crystal & space group & method & cell volume per atom [Å³/atom] \\
\hline
FeSc$_2$Mg & P4/mmm & r2SCAN+rVV10 & 19.1 \\
Ni$_4$PdIrGe$_4$Si$_2$ & I4mm & MACE-MPA-0 (machine-learned potential) & 14.0 \\
ScSbSe & P4/nmm & PET-OMAD-S (machine-learned potential) & 22.3 \\
Al$_3$Ni$_7$ & C2/m & r²SCAN & 11.1 \\